Crystal & Space group & Case & Theory & Formation energy [eV per atom] \\
\hline
barium aluminum oxide (Ba5Al6O14) & Cmc21 & - & r2SCAN & -3.2 \\
Sb3O4F & Pc & no spin & r2SCAN & -1.6 \\
Nd-Fe-Ga compound NdFe5Ga7 & Imm2 & - & r2SCAN & -0.3 \\
D022 Ga3Nb & - & - & r2SCAN & -0.3 \\
CuIn5S4Se4 & P-42m & - & HSE06 & -0.6 \\
Ba2GeTe4 & P21/m & - & HSE06 & -1.2 \\
LiTi2O4 & C2/m & - & r2SCAN & -3.1 \\
alpha-LiFeO2-type lithium indium oxide & - & - & HSE06+D3 & -1.9 \\
Rb-Cd compound Rb2Cd17 & R-3m & - & r2SCAN & -0.1 \\
Sc-Ta-Co compound Sc2TaCo3 & P-3m1 & - & r2SCAN+rVV10 & -0.3 \\
scheelite lanthanum niobate & - & - & HSE06 & -3.3 \\
Sr2AgAl3 & Cm & - & r2SCAN & -0.3 \\
hafnium zinc carbide (Hf2ZnC) & Cmcm & - & r2SCAN & -0.7 \\
barium tin nitride (Ba3Sn2N2) & P21/m & - & r2SCAN & -0.7 \\
calcium ruthenium phosphide (CaRu2P2) & I4/mmm & - & r2SCAN+rVV10 & -1.0 \\
cesium vanadium chloride (Cs2VCl6) & Fm-3m & - & r2SCAN & -1.9 \\